DFT results

GaF3(01-12) slab at its fivefold-coordinated site, reaction Ga* + 3 F* + en(g) → Ga vacancy + GaF3(en)(g) (en = ethylenediamine) at a top Ga atom (originally bonded to 5 F), surface area of 2.01 nm² per cell / HSE06-D3(BJ)//r2SCAN+rVV10 (remark: not checked against measurements) / overall reaction energy, normalised to the number of atoms removed: 2.22 eV
LaF3(0001), reaction La* + 3 F* + 2 NH3(g) → La vacancy + LaF(NH2)2(g) + 2 HF(g) at a top La atom (originally bonded to 9 F), 1.33 nm² cell / rev-vdW-DF2//r2SCAN+rVV10 (remark: r2SCAN+rVV10 missed its lab check on which materials etch) / overall reaction energy, normalised to the number of atoms removed: 8.41 eV
CuCl2 (001) surface, reaction Cu* + 2 Cl* + Hdmae(g) → Cu vacancy + CuCl(dmae)(g) + HCl(g) (dmae = 2-dimethylaminoethoxide) at a top Cu atom (originally bonded to 4 Cl), surface area of 1.67 nm² per cell / HSE06-D3(BJ)//r2SCAN+rVV10 (remark: r2SCAN+rVV10 missed its lab check on which materials etch; a lower magnetic state may exist; its electronic state is in doubt) / overall reaction energy, normalised to the number of atoms removed: 3.45 eV
β-PbF2(111), reaction Pb* + 2 F* + 2 HNMe2(g) → Pb vacancy + Pb(NMe2)2(g) + 2 HF(g) at a top Pb atom (originally bonded to 7 F), 1.35 nm² cell / r2SCAN+rVV10 (remark: this method missed its lab check on which materials etch; may include a rearrangement of the surface; the vacancy's form may be peculiar to r2SCAN+rVV10) / overall reaction energy, normalised to the number of atoms removed: 4.58 eV
periodic bulk crystal of BaF2 (space group Fm-3m), etch reaction BaF2(s) + H2(g) → BaHF(g) + HF(g) / HSE06-D3(BJ)//r2SCAN+rVV10 (remark: only r2SCAN+rVV10 has a lab check's verdict) / overall reaction energy, normalised to the number of atoms removed: 6.24 eV
F-terminated m-ZrO2(-111) (18.0 F nm⁻²), reaction Zr* + 4 F* + 3 CH4(g) → Zr vacancy + ZrF(CH3)3(g) + 3 HF(g) at a top Zr atom (originally bonded to 6 F; already out on the surface, 6.4 Å from its lattice site), after surface restructuring, in a cell of 1.33 nm² / r2SCAN+rVV10 (remark: this method missed its lab check on which materials etch; the last uptake includes an O atom's return to its site; the surface has many rebuilt forms, and lower ones may exist; the surface is metastable, as it has a lower form) / overall reaction energy, normalised to the number of atoms removed: 9.96 eV
periodic bulk crystal of LaCl3 (space group P63/m), etch reaction LaCl3(s) + 2 H(Me2amd)(g) → LaCl(Me2amd)2(g) + 2 HCl(g) (Me2amd = N,N'-dimethylacetamidinate) / ωB97M-V//r2SCAN+rVV10 (remark: only r2SCAN+rVV10 has a lab check's verdict) / overall reaction energy, normalised to the number of atoms removed: 4.47 eV
ScF3(100) slab at its fivefold-coordinated site, reaction Sc* + 3 F* + 3 Htfac(g) → Sc vacancy + Sc(tfac)3(g) + 3 HF(g) (tfac = trifluoroacetylacetonate) at a top Sc atom (originally bonded to 5 F), surface area of 1.62 nm² per cell / RPBE//r2SCAN+rVV10 (remark: r2SCAN+rVV10 missed its lab check on which materials etch; includes a rearrangement of the surface; the vacancy's form may be peculiar to r2SCAN+rVV10) / overall reaction energy, normalised to the number of atoms removed: 4.15 eV
fluorinated rutile SnO2(110) (9.3 F/nm²), reaction Sn* + 4 F* + iPrOH(g) → Sn vacancy + SnF3(OiPr)(g) + HF(g) at a top Sn atom (originally bonded to 5 O and 1 F), surface area of 1.29 nm² per cell / HSE06-D3(BJ)//r2SCAN+rVV10 (remark: r2SCAN+rVV10 missed its lab check on which materials etch; sensitive to the slab's thickness) / overall reaction energy, normalised to the number of atoms removed: 5.83 eV
δ-ZnCl2 (100) slab, reaction Zn* + 2 Cl* + 2 pyridine(g) → Zn vacancy + ZnCl2(py)2(g) (py = pyridine) at a top Zn atom (originally bonded to 4 Cl), surface area of 1.82 nm² per cell / rev-vdW-DF2//r2SCAN+rVV10 (remark: not checked against measurements) / overall reaction energy, normalised to the number of atoms removed: 0.33 eV
HfF4(100) carrying one additional HfF4 formula unit, reaction Hf* + 4 F* + 4 SiI4(g) → HfI4(g) + 4 SiFI3(g) at the added Hf atom (originally bonded to 6 F), surface area of 1.52 nm² per cell / HSE06-D3(BJ)//r2SCAN+rVV10 (remark: r2SCAN+rVV10 missed its lab check on which materials etch) / overall reaction energy, normalised to the number of atoms removed: 1.02 eV
anatase TiO2(101) covered with 10.3 F per nm², reaction Ti* + 4 F* + 4 H2(g) → Ti vacancy + TiH4(g) + 4 HF(g) at a top Ti atom (originally bonded to 4 O and 2 F), surface area of 1.16 nm² per cell / rev-vdW-DF2//r2SCAN+rVV10 (remark: r2SCAN+rVV10 missed its lab check on which materials etch) / overall reaction energy, normalised to the number of atoms removed: 12.03 eV
periodic bulk crystal of MgO (space group Fm-3m), etch reaction MgO(s) + 2 Hdmae(g) → Mg(dmae)2(g) + H2O(g) (dmae = 2-dimethylaminoethoxide) / RPBE//r2SCAN+rVV10 (remark: only r2SCAN+rVV10 has a lab check's verdict) / overall reaction energy, normalised to the number of atoms removed: 1.30 eV
β-ZrF4(100) + 1 ZrF4 unit, reaction Zr* + 4 F* + 4 H2O(g) → Zr(OH)4(g) + 4 HF(g) at the added Zr atom (originally bonded to 6 F), surface area of 1.54 nm² per cell / ωB97M-V//r2SCAN+rVV10 (remark: r2SCAN+rVV10 missed its lab check on which materials etch) / overall reaction energy, normalised to the number of atoms removed: 4.28 eV
ZnF2 (101) surface, reaction Zn* + 2 F* + HCl(g) → Zn vacancy + ZnFCl(g) + HF(g) at a top Zn atom (originally bonded to 5 F), surface area of 1.32 nm² per cell / ωB97M-V//r2SCAN+rVV10 (remark: r2SCAN+rVV10 missed its lab check on which materials etch) / overall reaction energy, normalised to the number of atoms removed: 2.92 eV
periodic bulk crystal of SnF4 (space group I4/mmm), etch reaction SnF4(s) + Hacnac(g) → SnF3(acnac)(g) + HF(g) (acnac = 4-iminopent-2-en-2-olate) / r2SCAN+rVV10 / overall reaction energy, normalised to the number of atoms removed: 1.42 eV
InF3 (01-12) surface, reaction In* + 3 F* + CH3CN(g) → In vacancy + InF3(CH3CN)(g) at a top In atom (originally bonded to 6 F), surface area of 1.17 nm² per cell / r2SCAN+rVV10 (remark: not checked against measurements) / overall reaction energy, normalised to the number of atoms removed: 3.89 eV
(01-12) face of α-AlF3 after addition of one AlF3 formula unit, reaction Al* + 3 F* + CF3COOH(g) → AlF2(CF3COO)(g) + HF(g) at the added Al atom (originally bonded to 5 F), surface area of 1.92 nm² per cell / HSE06-D3(BJ)//r2SCAN+rVV10 (remark: r2SCAN+rVV10 missed its lab check on which materials etch) / overall reaction energy, normalised to the number of atoms removed: 2.96 eV
NiF2(110), reaction Ni* + 2 F* + 2 Si(CH3)3(OCH3)(g) → Ni vacancy + Ni(OCH3)2(g) + 2 SiF(CH3)3(g) at a top Ni atom (originally bonded to 5 F), 1.20 nm² cell / RPBE//r2SCAN+rVV10 (remark: r2SCAN+rVV10 missed its lab check on which materials etch) / overall reaction energy, normalised to the number of atoms removed: 1.63 eV
bulk CuCl (space group F-43m), etch reaction CuCl(s) + H2O(g) → Cu(OH)(g) + HCl(g) / HSE06-D3(BJ)//r2SCAN+rVV10 (remark: only r2SCAN+rVV10 has a lab check's verdict) / overall reaction energy, normalised to the number of atoms removed: 3.98 eV
CoF2 (110) surface, reaction Co* + 2 F* + Hacac(g) → Co vacancy + CoF(acac)(g) + HF(g) at a top Co atom (originally bonded to 5 F), surface area of 1.25 nm² per cell / rev-vdW-DF2//r2SCAN+rVV10 (remark: r2SCAN+rVV10 missed its lab check on which materials etch; its electronic state is in doubt) / overall reaction energy, normalised to the number of atoms removed: 2.47 eV
bulk FeF3 (space group R-3c), etch reaction FeF3(s) + 2 Hacac(g) → FeF(acac)2(g) + 2 HF(g) / rev-vdW-DF2//r2SCAN+rVV10 (remark: only r2SCAN+rVV10 has a lab check's verdict) / overall reaction energy, normalised to the number of atoms removed: 1.28 eV
bare bixbyite Y2O3(111) surface, reaction Y* + 3 HCl(g) + THF(g) → Y vacancy holding 3 H + YCl3(THF)(g) at a top Y atom (originally bonded to 5 O), surface area of 1.94 nm² per cell / RPBE//r2SCAN+rVV10 (remark: not checked against measurements) / overall reaction energy, normalised to the number of atoms removed: -1.82 eV
CaF2 (111) surface, reaction Ca* + 2 F* + 2 pyridine(g) → Ca vacancy + CaF2(py)2(g) (py = pyridine) at a top Ca atom (originally bonded to 7 F), surface area of 1.52 nm² per cell / rev-vdW-DF2//r2SCAN+rVV10 (remark: not checked against measurements) / overall reaction energy, normalised to the number of atoms removed: 4.00 eV
periodic bulk crystal of PdCl2 (space group Pnnm), etch reaction PdCl2(s) + 2 HI(g) → PdI2(g) + 2 HCl(g) / RPBE//r2SCAN+rVV10 (remark: only r2SCAN+rVV10 has a lab check's verdict; another spin state is close in energy) / overall reaction energy, normalised to the number of atoms removed: 0.20 eV
amorphous HfF4 model, reaction Hf* + 4 F* + 3 H(Me2amd)(g) → Hf vacancy + HfF(Me2amd)3(g) + 3 HF(g) (Me2amd = N,N'-dimethylacetamidinate) at a top Hf atom (originally bonded to 6 F), surface area of 1.39 nm² per cell / HSE06-D3(BJ)//r2SCAN+rVV10 (remark: r2SCAN+rVV10 missed its lab check on which materials etch; one site of one small amorphous model) / overall reaction energy, normalised to the number of atoms removed: 3.85 eV
bulk FeCl2 (space group C2/m), etch reaction FeCl2(s) + 2 CO(g) → FeCl2(CO)2(g) / r2SCAN+rVV10 / overall reaction energy, normalised to the number of atoms removed: 0.32 eV
YF3 (010) surface, reaction Y* + 3 F* + 2 CH3OH(g) → Y vacancy + YF(OCH3)2(g) + 2 HF(g) at a top Y atom (originally bonded to 8 F), surface area of 1.66 nm² per cell / ωB97M-V//r2SCAN+rVV10 (remark: r2SCAN+rVV10 missed its lab check on which materials etch) / overall reaction energy, normalised to the number of atoms removed: 7.78 eV
bulk CdF2 (space group Fm-3m), etch reaction CdF2(s) + HBr(g) → CdFBr(g) + HF(g) / rev-vdW-DF2//r2SCAN+rVV10 (remark: only r2SCAN+rVV10 has a lab check's verdict) / overall reaction energy, normalised to the number of atoms removed: 1.50 eV
bulk MgCl2 (space group R-3m), etch reaction MgCl2(s) + 2 CH3COOH(g) → Mg(CH3COO)2(g) + 2 HCl(g) / rev-vdW-DF2//r2SCAN+rVV10 (remark: only r2SCAN+rVV10 has a lab check's verdict) / overall reaction energy, normalised to the number of atoms removed: 1.93 eV
periodic bulk crystal of SrF2 (space group Fm-3m), etch reaction SrF2(s) + HNMe2(g) → SrF(NMe2)(g) + HF(g) / rev-vdW-DF2//r2SCAN+rVV10 (remark: only r2SCAN+rVV10 has a lab check's verdict) / overall reaction energy, normalised to the number of atoms removed: 5.84 eV
amorphous HfOF2 model, reaction Hf* + 4 F* + 4 SiI4(g) → Hf vacancy + HfI4(g) + 4 SiFI3(g) at a top Hf atom (originally bonded to 6 F), surface area of 1.39 nm² per cell / rev-vdW-DF2//r2SCAN+rVV10 (remark: r2SCAN+rVV10 missed its lab check on which materials etch; one site of one small amorphous model) / overall reaction energy, normalised to the number of atoms removed: 1.68 eV